Calculated properties

Task: estimate the DFT (r2SCAN) result for hexagonal Sc4C2BiAs (space group #187).
Answer: incompressibility 101 GPa

Q: What does DFT (r2SCAN) give for hexagonal La2Pd2SbP (space group #187)?
A: The incompressibility is 93 GPa.

Task: estimate the DFT (r2SCAN) result for tetragonal ScZrRuIn (space group #99).
Answer: incompressibility 116 GPa

Task: estimate the DFT (r2SCAN) result for hexagonal MgV4GaC2 (space group #187).
Answer: incompressibility 149 GPa

Task: estimate the DFT (r2SCAN) result for IrSb3 (space group Im-3).
Answer: incompressibility 108 GPa
When it is measured, the bulk modulus is 105 GPa (skutterudite, powder, 298 K, Birch fit below 10 GPa, B0' fixed at 6, high-pressure XRD).

Task: estimate the DFT (r2SCAN) result for hexagonal YZnSi (space group #194).
Answer: incompressibility 92 GPa

Task: estimate the DFT (r2SCAN) result for hexagonal Sc2ZrS3 (space group #194).
Answer: incompressibility 116 GPa

Q: What does DFT (r2SCAN) give for orthorhombic AgAu4 (space group #71)?
A: The incompressibility is 145 GPa.